First-principles data

clean (110)-oriented RuAl surface, O atom (in CO; bonded to C) of reacted Mo(CO)6 (split into C5MoO5 (on Al and Ru) and CO (on Al and Ru)), adsorbed at a surface density of 1.00 × 10¹⁴ per cm² by r2SCAN+rVV10 (remark: other products may be lower) => bond length O-C 1.18 Å, height above the adsorbate-free surface's top heavy atom 2.6 Å
the gas-phase reaction Mo(NMe2)4 + HF → MoF(NMe2)3 + HNMe2 by transition-state theory on PBE0-D3(BJ)//ωB97M-V (remark: not checked against measurements; the saddle lies below the separated products; the reactants first form a complex; a lower saddle may have been missed; the barrier from the reactants' complex may be much higher) => log10 of the rate per molecule in s⁻¹ under 100 Pa of the co-reactant (300 °C) 6.4, log10 of the rate per molecule in s⁻¹ under 100 Pa of the co-reactant (400 °C) 5.9